Calculated properties

1. reaction CH₄* → CH₃* + H* on Ru(0001) precovered with 6.9 CH₃ per nm², simulation cell of 1.02 nm² in the surface plane: optB88-vdW//rev-vdW-DF2 (remark: not checked against measurements) reaction energy (each species adsorbed separately) 0.32 eV
2. the reaction CNH2* → CNH* + H* on Al/Sc-terminated Al3Sc(111): optB88-vdW//rev-vdW-DF2 (remark: not checked against measurements) reaction energy (each species adsorbed separately) -0.15 eV